Simulation summary

When a struck Si lattice atom in silicon (Si) (Fd-3m) (T = 0 K, 144 atoms, CN = 4 (Si), initial velocity along [-0.17 -0.23 1], 39° off the PKA→bonded neighbor vector, impact parameter b = 1.5 Å to Si 1.8 Å ahead) is calculated with r2SCAN molecular dynamics (remark: not checked against measurements; may be too low, as the damage wasn't relaxed; from the kinematics of one head-on collision with a free atom), the minimum hydrogen ion kinetic energy to reach the recoil threshold for any stable defect is 147 eV, the minimum helium ion kinetic energy to reach the recoil threshold for any stable defect is 45.1 eV, the minimum boron ion kinetic energy to reach the recoil threshold for any stable defect is 24.5 eV, the minimum fluorine ion kinetic energy to reach the recoil threshold for any stable defect is 20.5 eV, the minimum argon ion kinetic energy to reach the recoil threshold for any stable defect is 20.3 eV and the minimum arsenic ion kinetic energy to reach the recoil threshold for any stable defect is 24.8 eV.